Computed values

When the (110) face of ZrMnAuIn [P4mm, #99] (t_film = 4.9 Å) is calculated with GGA-PBE, the net magnetization is 0.7 μB per atom.

When a slab model of the (110) surface of MnO (about 9 Å thick, with cadmium in place of the outermost manganese) is calculated with GGA-PBE, the net magnetization is 1.4 μB per atom.

When the (001) face of MnSe [Fm3̄m, #225] (t_film = 7.9 Å) is calculated with GGA-PBE (remark: not the ground state), the net magnetization is 2.4 μB per atom.

When Fe₂Co₂PdPtNi₂ [R3m, #160] is calculated with GGA-PBE, the net magnetization is 1.4 μB per atom.